First-principles data

Formula  System  Functional  Remark  Lower limit of log10 of the uptake-rate ratio W(110)/Si3N4 at 350 °C  Upper bound on log10 of the uptake-rate ratio, W(110) to Si3N4, at 350 °C
clean W(110) vs. a-Si3N4, σ(NH2) = 4.3 nm⁻², σ(NH) = 4.3 nm⁻²  initial uptake of Mo(CO)6 after the inhibitor pyrrole (100 Pa; a layer with a one-molecule gap in each cell wherever it stays), precursor partial pressure 10 Pa  transition-state theory on rev-vdW-DF2//r²SCAN+rVV10 (no better than guessing on published processes)  this method missed its lab check on sticking probabilities; first steps on ideal surfaces, not a film's selectivity; one patch of a glass that a learned potential made; the limits are for a further step that takes 1 s or no time; the slab has a lower form; this approach missed its lab check on selectivity; uptake on Si3N4 is rough; uptake on W(110) is rough  2.7  5.5